[SevenNet-l3i5 (machine-learned potential)] Ca3AuIn3Ge2 (space group P31m), neutral Au-on-Ge antisite, 27-atom cell, from the pure elements: defect formation enthalpy ΔHf = -0.51 eV
[hybrid DFT (HSE06)] In3GaAs4 (space group P3m1), neutral Ga-on-In antisite (site 2 of 3), 32-atom cell, from the pure elements (remark: doubtful: it includes the strain energy of another functional's geometry): defect formation enthalpy ΔHf = -0.13 eV
[DFT (PBEsol)] AlRhIrMg (space group No. 216), neutral antisite Ir on the Mg sublattice (Ir_Mg), 32 atoms per supercell, pure elements as reference: defect formation enthalpy ΔHf = 1.83 eV
[PET-OMat-S (machine-learned potential)] Sn₂Cu₄AgPd (space group No. 6), neutral Sn-site vacancy (V_Sn) (site 2 of 2), 32 atoms per supercell, pure elements as reference: defect formation enthalpy ΔHf = 1.66 eV
[DFT (r2SCAN)] Zr₆SiSb₂ (space group No. 157), neutral antisite Sb on the Zr sublattice (Sb_Zr) (11-fold site), 27 atoms per supercell, pure elements as reference: defect formation enthalpy ΔHf = 1.97 eV
[DFT (PBEsol)] GaRhV₆ (space group No. 200), neutral vanadium-site vacancy (v_V), 32 atoms per supercell, pure elements as reference: defect formation enthalpy ΔHf = 2.62 eV
[hybrid DFT (HSE06)] NiRhIrHf (space group No. 47), neutral antisite Rh on the Ni sublattice (Rh_Ni), 32 atoms per supercell, pure elements as reference (remark: doubtful: it includes the strain energy of another functional's geometry): defect formation enthalpy ΔHf = -0.72 eV
[DFT (r2SCAN)] SnPb₆Se₇ (space group No. 12), neutral antisite Pb on the Se sublattice (Pb_Se) (site 1 of 4), 42 atoms per supercell, pure elements as reference: defect formation enthalpy ΔHf = 3.15 eV
[hybrid DFT (HSE06)] IrPd7 (space group Fm-3m), neutral Ir-on-Pd antisite (next to 12 Pd), 32-atom cell, Ir-rich (remark: doubtful: it includes the strain energy of another functional's geometry): defect formation enthalpy ΔHf = 0.69 eV
[optPBE-vdW] Pd₉Hf₂La (space group No. 123), neutral antisite Hf on the Pd sublattice (Hf_Pd) (site 3 of 4), 24 atoms per supercell, pure elements as reference (remark: doubtful: it includes the strain energy of another functional's geometry): defect formation enthalpy ΔHf = 2.46 eV
[PET-MAD-S 1.6 (machine-learned potential)] Ga₄Zn₃Sr₂Ge (space group No. 115), neutral antisite Ge on the Zn sublattice (Ge_Zn) (5-fold site), 30 atoms per supercell, pure elements as reference: defect formation enthalpy ΔHf = 0.10 eV
[DFT (r2SCAN)] WSTe, neutral Te-site vacancy (V_Te) in a sheet, 48 atoms per supercell, pure elements as reference: defect formation enthalpy ΔHf = 1.59 eV
[hybrid DFT (HSE06)] AgAuHf (space group No. 107), neutral interstitial C atom (Cᵢ), 27 atoms per supercell, pure elements as reference (remark: doubtful: it includes the strain energy of another functional's geometry): defect formation enthalpy ΔHf = 2.25 eV
[DFT (PBEsol)] Pt₃Se₄Te₂, neutral Te-site vacancy (V_Te) (site 2 of 2) in a sheet, 27 atoms per supercell, pure elements as reference: defect formation enthalpy ΔHf = 1.95 eV
[DFT (r2SCAN)] Mo₂V₃ (space group No. 166), neutral vanadium-site vacancy (v_V) (next to 7 Mo and 7 V), in the molybdenum-rich limit, using a cell of 35 atoms: defect formation enthalpy ΔHf = 3.25 eV
[r2SCAN+rVV10] bilayer manganite Mn₂LaSr₂O₇, neutral O-site vacancy (V_O) (site 2 of 3), 48 atoms per supercell, pure elements as reference (remark: doubtful): defect formation enthalpy ΔHf = 4.97 eV
[DFT (PBEsol)] RbAuI4O12 (space group P1), neutral Au interstitial, 36-atom cell, from the pure elements (remark: doubtful: it relaxed to a cell whose proportions differ from the given one's by over 8%): defect formation enthalpy ΔHf = 1.51 eV
[DFT (r2SCAN)] Zn₅MgS₅Se (space group No. 156), neutral antisite Se on the S sublattice (Se_S) (site 5 of 5), 48 atoms per supercell, pure elements as reference: defect formation enthalpy ΔHf = 0.32 eV
[DFT (r2SCAN)] Al₂Ca₆O (space group No. 12), neutral O self-interstitial (Oᵢ), 36 atoms per supercell, pure elements as reference: defect formation enthalpy ΔHf = -6.73 eV
[MS-B86bl] Sc₅SbTe₅ (space group No. 2), neutral Te-site vacancy (V_Te) (site 3 of 3), 33 atoms per supercell, pure elements as reference (remark: doubtful: it includes the strain energy of another functional's geometry): defect formation enthalpy ΔHf = 3.55 eV
[DFT (PBEsol)] Ac2MnO2Se2 (space group P-1), neutral Se interstitial, 28-atom cell, from the pure elements: defect formation enthalpy ΔHf = 1.37 eV
[AM05] PdHfSi (space group No. 62), neutral antisite Pd on the Si sublattice (Pd_Si), 24 atoms per supercell, pure elements as reference (remark: doubtful: it includes the strain energy of another functional's geometry): defect formation enthalpy ΔHf = 2.11 eV
[hybrid DFT (HSE06)] Hf3ZrO8 (space group Amm2), neutral O vacancy (site 4 of 6), 24-atom cell, from the pure elements (remark: doubtful): defect formation enthalpy ΔHf = 6.26 eV
[DFT-LDA] WSSe (space group No. 62), neutral S-site vacancy (V_S), 24 atoms per supercell, pure elements as reference (remark: doubtful: it includes the strain energy of another functional's geometry): defect formation enthalpy ΔHf = 3.84 eV